## bimolecular oxidative-addition reaction between RuCl4(g) and N2H4(g) producing Ru(NH2)2Cl4(g)
CCSD(T)//ωB97X-D3(BJ) results
remark: the same calculation in ωB97M-V missed its lab check on activation energies; a ground state's spin is unsure; spin-contaminated; its basis overbinds saddles with such heavy atoms, so the barrier is probably too low
TS enthalpy at 298 K vs. separated reactants (triplet path, step 2 of 2): 14.2 kJ/mol

## gas-phase DEA channel NbF4(NCO) + e⁻ → NbF4⁻ + NCO
CCSD(T)//ωB97X-D3(BJ) results
remark: not checked against measurements
reaction threshold energy from thermochemistry at 0 K: 2.15 eV